DFT results

Crystal & Symmetry & Functional & Width of the hyperbolic region [eV] & Average interband ε₂ between 800 and 2500 nm \\
\hline
Ni2Cu7Zn3 & I4/mmm & r2SCAN & 0.00 & 20 \\
Pt$_6$AuB$_3$ & No. 1 & r2SCAN & 0.00 & 47 \\
Mg$_5$Rh$_4$Au & No. 123 & r2SCAN & 0.00 & 30 \\
SrAu$_4$Ga$_2$Sn & No. 166 & r2SCAN & 0.16 & 38 \\
AuZn13 & C2/m & r2SCAN & 0.00 & 76 \\
FeCu$_5$Ga$_2$ & No. 123 & r2SCAN & 0.00 & 27 \\
Mg$_3$Zn$_2$In$_2$ & No. 12 & r2SCAN & 0.00 & 50 \\
ordered Ba$_{0.5}$Ca$_{0.5}$PdGa & No. 164 & r2SCAN & 0.12 & 27 \\
Mg$_6$RhAu$_2$ & No. 164 & r2SCAN & 0.00 & 35 \\
YRhZn & No. 62 & r2SCAN & 0.00 & 36 \\
Ca2NiSi & R3m & r2SCAN+rVV10 & 0.21 & 24 \\
FeNiRh2 & P4/mmm & r2SCAN & 0.00 & 45 \\
Ni4Zn5 & I4/mmm & r2SCAN & 0.00 & 35 \\
SrMg$_8$Ga$_4$ & No. 139 & r2SCAN & 0.00 & 52 \\
Li$_2$AuCd$_2$ & No. 12 & r2SCAN & 0.00 & 24 \\
Pt$_8$Ga$_2$Ge & No. 12 & r2SCAN & 0.00 & 47 \\
Y2Ag6Al & P-3m1 & r2SCAN & 0.00 & 54 \\
Ba8AgAu2N & Cmmm & r2SCAN & 0.00 & 25 \\
Zr$_4$CN$_3$ & No. 166 & r2SCAN & 0.00 & 16 \\
MgPt7Ge2Bi2 & I4/mmm & r2SCAN & 0.00 & 52 \\
CuGa$_3$ & No. 71 & r2SCAN & 0.00 & 65 \\
La$_2$RhIr$_3$ & No. 166 & r2SCAN & 0.00 & 63 \\
Sc3MgAg4 & P4/mmm & r2SCAN & 0.00 & 21 \\
HfNbB4 & Immm & r2SCAN & 0.00 & 30 \\